Simulation summary

Within DFT (PBE), N2OSi2 (Cmc21, No. 36) is found to have a directional harmonic mean hole mass ⟨1/mh*⟩⁻¹ of 2.461 m_e.
Be2GeNbSiY (P-3m1, No. 164) (periodic 2/2 multilayer) was studied in DFT (PBE), where its ΔHf equals -0.52 eV/atom.
Li2TaNbN2Cl2 (P-6m2) (1 + 1 superlattice) was studied in DFT (PBEsol), where its D_calc equals 6.118 g cm⁻³, its average nearest-neighbor distance equals 2.230 Å, its a equals 3.053 Å, its cell parameter along the c axis equals 13.00 Å, its avg. distance from Nb to its 6 NNs equals 2.546 Å and its avg. distance from Ta to its 6 NNs equals 2.167 Å.
CNTaW (P3m1, No. 156) (periodic 1/1 multilayer) was studied in DFT (LDA), where its mean atomic volume equals 12.5 Å³ per atom.
A 2D form of Bi2GeSeTe3 (2L, parallel, top-layer Se over bottom-layer Bi) was studied in DFT (PBEsol) (remark: doubtful: it includes the strain energy of another functional's geometry), where its interlayer binding energy of the bilayer equals 0.172 J/m^2.
Within revPBE, CdMgS2 (I-42d, No. 122) is found to have a computed electronic band gap of 2.27 eV.
Within DFT (PBEsol), CsO2Rb (Pmmn, No. 59) (periodic 3/3 multilayer) is found to have a mean atomic volume of 23.5 Å³ per atom.
Pb2Sn2Se2TeS (P4/mmm) (1 + 1 superlattice) was studied in DFT (LDA), where its ΔHf equals -0.42 eV/atom.